DFT (r2SCAN) gives RbTeO₄F (P-1) an effective mass of electrons of 1.46 mₑ.
BEEF-vdW predicts that In₂Se (C2/m) (at 4 GPa) (remark: doubtful: it includes the strain energy of another functional's geometry) has a relative enthalpy ΔH vs. the Pnnm polymorph of -76.43 meV atom⁻¹.
B3PW91 gives trirutile Bi₂MgO₆ (-1.5% uniaxial strain along [110]) a calculated lowest direct bandgap of 1.343 eV. In the lab, unstrained Bi2MgO6 (P42/mnm) shows an optical gap of 1.8 eV (diffuse reflectance).
HSE12 predicts that Cu2PbGeS2Se2 (C2) (on the lattice of Cu2CdGeS2Se2) has a calculated lowest direct bandgap of 2.280 eV.
GFN1-xTB (tight binding) gives ordered In₀.₇₅Al₀.₂₅P₀.₇₅As₀.₂₅ (P3m1) a mean atomic volume of 25.3 Å^3/atom.
DFT (r2SCAN) predicts that Al₃NiSc₂ (R-3m) has a formation energy of -0.61 eV/atom.
DFT (r2SCAN) predicts that OsKCsO₄ (I-4) has a bulk modulus of 16 GPa.
r²SCAN+D3(BJ) predicts that SnVHfS₆ (P3m1) (spins alternating (10-10) planes) (remark: doubtful: it includes the strain energy of another functional's geometry) has an energy relative to the ferromagnetically initialized configuration of 63.97 meV per V atom.
MACE-MPA-0 (machine-learned potential) gives Pt2NiPdGe2 (P-4m2) (remark: without LO-TO splitting) a highest optical phonon frequency at Γ of 250 cm-1.
r²SCAN+D3(BJ) predicts that Cu2CrCl6 (R3) (on the lattice of Cu2MoCl6) has a mean nearest-neighbour (NN) spacing of 2.222 Å and a mean Cr-site bond distance (CN = 6) of 2.359 Å.
hybrid DFT (HSE06) gives Pd₈Co₂MnFe (P-31m) a calculated band gap E_g of 0.00 eV.
DFT (PBEsol) predicts that K5AuP2 (R-3m) (remark: doubtful) has a directionally averaged hole effective mass (harmonic mean) of 2.195 mₑ.
mBJ predicts that HZn₂PS₅ (P-1) has an effective mass of electrons of 1.51 mₑ.
DFT (PBEsol) gives ZrMgTe₂ (P6₃/mmc) a calculated band gap E_g of 0.25 eV.
EAM (force field) predicts that Cu₃Zr₅ (P4/mmm) (+1% biaxial strain in the (001) plane) has an E(ε) − E(0) of 1.575 meV atom⁻¹ and a ⟨σ_∥⟩ (tension positive) of 1.296 GPa.
DFT (r2SCAN) gives alpha-YSF (P4/nmm) an optical transition energy (median) of 6.591 eV.